{"formula": "conversion of surface-bound cyclo[C(CHCH3)CHCHCHCH] to cyclo[C(CHCH2)CHCHCHCH] by O adatoms, with OH* as co-product, on Rh(100)", "xc": "RPBE//rev-vdW-DF2", "remark": "a lower path, on which other bonds change too, may exist", "activation energy Ea (reference: reactants adsorbed separately) [eV]": 0.95}
{"formula": "Langmuir–Hinshelwood step SiH4* + Br* → SiH3* + HBr* on the Si-terminated (10-11) plane of hexagonal-phase MoSi2", "xc": "optB88-vdW//rev-vdW-DF2", "remark": "the same calculation in rev-vdW-DF2 missed its lab check; the surface itself rearranges", "activation energy Ea (reference: reactants adsorbed separately) [eV]": 1.81}